1. rutile TiO2 supercell (8 formula units) with 1 Ge substituting for Ti, film with 0% biaxial strain in the (110) plane, C2/m symmetry, ideal rutile frame with a ≤ b, single-domain state at constant strain and 0 K: PBEsol (remark: the same calculation in r2SCAN+rVV10 missed its lab check; for one orientation of the dopants; undoped rutile TiO2 comes out much too soft) lowest eigenvalue of ε(0) 98.4, intermediate principal static relative permittivity 185, largest principal component of the total (electronic + ionic) static dielectric tensor 202
2. β-gallium(III) oxide in C2/m, iridium dopant on a gallium site, 4i Wyckoff site, 6 O neighbours, mean distance 2.00 Å: r²SCAN with HSE06 band edges zero-phonon line energy E_ZPL for capture of a hole by the defect with charge 0 2.43 eV, lattice relaxation energy for hole capture by the 0 charge state 0.72 eV, average phonon energy for hole capture in charge state 0 77 meV, lower-bound Huang-Rhys factor for capture of a hole by the defect with charge 0 9.3, classical nonradiative hole-trapping barrier (defect charge 0 before capture) 1.01 eV, emission FWHM at room temperature for hole capture in charge state 0 0.59 eV
3. interstitial carbon at the asymmetric Σ27 grain boundary (1 -4 1)/(-11 -4 5) in body-centred cubic molybdenum (35.4° misorientation), rank 7 among 67 sites, lowest MLIP energy first, solute density 0.79 nm⁻²: r²SCAN + Landauer transport (remark: this method missed its lab check on pure metals' clean boundaries) solute-induced increase in specific grain boundary resistance 0.045 fΩ m², RA 0.989 fΩ m², mean electron reflectance with the (1 -4 1) grain as the incident side 55.0 %, mean electron reflectance with the (-11 -4 5) grain as the incident side 54.3 %, Landauer conductance divided by cross-sectional area 0.5527 ×10¹⁵ S/m²
4. removal of one fluorine atom from an isolated AsF2 molecule to leave AsF: B2GP-PLYP-D3(BJ)//ωB97X-D3(BJ) (remark: not checked against measurements) 0 K bond dissociation energy 4.53 eV
5. a-InGaZnO (In:Ga:Zn = 2:1:3), Zn atom (bonded to 3 O; 3.24 Å from the defect) at interstitial H (charge +1; as a hydroxyl; nearest metals Ga at 2.4 Å, In at 2.6 Å, In at 2.7 Å, In at 2.8 Å and In at 3.1 Å): LAK on r²SCAN geometries (remark: such values missed their lab check; a learned potential made the glass) QCC C_Q for Zn-67 55.5 MHz
6. aqueous cleavage of the Si-Si bond of SiH3-SiH3 (a cluster model of silicon) by HF with HCl, direct reaction with 1 M pre-associated etchant without forming an adduct, 3 extra explicit solvent waters: ωB97M-V/SMD//B3LYP-D4 (remark: this method missed its lab check) electronic complexation energy (reactant complex minus separated reactants) -19.7 kJ/mol, electronic energy of the transition state relative to the separated reactants (Si-F forms, Si-Si breaks and 2 H transfers) 73.7 kJ/mol, electronic energy of the post-reaction complex with respect to the separated reactants -117.6 kJ/mol
7. InGaZnO4 in the amorphous phase, Zn atom (bonded to 5 O; 3.16 Å from the defect) at interstitial H (charge -1; as H on metal; nearest metals Ga at 1.6 Å, Zn at 1.8 Å, Zn at 2.9 Å, Zn at 3.2 Å and Zn at 3.3 Å): HSE06 on r²SCAN geometries (remark: such values missed their lab check; a learned potential made the glass; the structure isn't a minimum in HSE06; usually not the lowest form at this charge) QCC C_Q for Zn-67 -19.1 MHz
8. gas-phase reaction Ga(OH)2 → Ga(OH) + OH: PBE0-D3(BJ) Ga-O bond distance to the departing ligand in the reactant complex 1.790 Å, total Wiberg-Mayer bond order to the leaving ligand 0.94, relaxed force constant of the breaking bond 332 N/m, q_Bader(leaving ligand) in the reactant -0.60 e, bond snapping energy (electronic, unrelaxed fragments) 227 kJ/mol